DFT results

Formula & Symmetry & Case & Theory & Remark & Result \\
\hline
pseudo-hollandite TlCr5Se8 & - & - & HSE06 hybrid DFT & - & calculated largest gap near EF 0.882 eV; calculated energy gap between occupied and unoccupied states 0.882 eV; largest on-site spin moment 3.157 Bohr magnetons \\
GaPSe4 & P-1 & S_Se (site 2 of 4), 1 of 24 replaced & HISS & - & calculated largest gap near EF 2.147 eV; calculated energy gap between occupied and unoccupied states 2.147 eV \\
barium orthothiosilicate & Ama2 & neutral V_Ba (11-fold site), 28-site supercell & WC & doubtful: the moment doesn't fit the electron count, so bands are partly filled on this k-mesh & calculated largest gap near EF 2.906 eV; calculated energy gap between occupied and unoccupied states 0.000 eV \\
K2InBiCl6 (potassium indium bismuth chloride) & R3 & neutral In_K (site 1 of 2), 30-site supercell & WC & - & calculated largest gap near EF 2.279 eV; calculated energy gap between occupied and unoccupied states 2.279 eV \\